Simulation summary

| Formula | Space group | Case | Method | Remark | Result | lab value |
|---|---|---|---|---|---|---|
| V3Mo3B4 (vanadium molybdenum boride) | C2 | Mn-on-vanadium substitution (Mn_V) (12-fold site), 1/9 substitution | r2SCAN | doubtful | substitution energy 0.58 eV | - |
| Ti5Si3 (titanium silicide) | P63/mcm | - | MS-B86bl | - | density of states within about 0.4 eV of the Fermi energy 0.650 states/eV per atom | - |
| In2TiO5 (indium titanium oxide) | Cmcm | neutral vacancy on the Ti sublattice (V_Ti), relative to the pure elements, supercell of 32 atoms | r2SCAN+D3(BJ)-ATM | - | E_form 13.13 eV | - |
| Ba3Pd2PtMn3Ga3 | Cm | - | r2SCAN | - | magnetic moment per atom 1.00 μ_B/atom | - |
| Ag-Al compound Ag7Al | I4/mmm | (100) facet, 4.0 Å thick | EV93 | - | work function Φ 3.71 eV | - |
| Ga6AlAs7 | I-4m2 | P substituting for As (site 4 of 4), 1 in 14 | PET-OMat-S (machine-learned potential) | - | substitution energy -0.19 eV | - |
| Al2SiSe | I-42d | - | PBEsol | doubtful | static dielectric constant κ 13.4 | - |
| Rh-Al compound Rh5Al | - | (101) thin film, approx. thickness: 11 Å, orientation: {331} (parent cubic basis), substitution: Ir for outermost Rh | PBEsol | - | work function Φ 4.95 eV | - |
| AgSn2Sb (silver tin antimonide) | R-3m | Pb-on-Sn substitution (Pb_Sn), 1/14 substitution | r2SCAN | - | density of states within about 0.4 eV of the Fermi energy 0.426 states/eV per atom | - |
| Mg3V2O8 (magnesium vanadium oxide) | Cmce | H-on-O substitution (H_O) (site 1 of 3), 1/16 substitution | HSE06 | doubtful | computed maximum gap around the Fermi energy 2.579 eV | undoped Mg3V2O8 (Cmce): optical gap 3.85 eV (fundamental absorption boundary, optical absorption) |
| Sr-Ca-Zn compound SrCa3Zn | Cm | (010) facet, 8.2 Å thick | r2SCAN | - | surface energy σ 0.56 J m-2 | - |
| TiSe2 (titanium selenide) | P63/mmc | ultrathin sheet, 2-layer | LDA | - | density of states within about 0.2 eV of the Fermi energy 0.391 states/eV per atom | - |